DFT results

## Ta5Nb in P2/m, (100) surface, 5.7 Å film
DFT (PBEsol) results
average nearest-neighbor distance: 2.663 angstrom
height difference between the highest and lowest nuclei in the film: 4.131 angstrom
minimum interatomic distance: 2.652 angstrom

## Ni2CuI6 in #12, isolated sheet, 2 layers
PBE+D3(BJ) results
remark: not the ground state
average nearest-neighbor distance: 2.694 angstrom
distance between the outermost atomic planes: 9.701 angstrom
mean layer spacing: 6.475 angstrom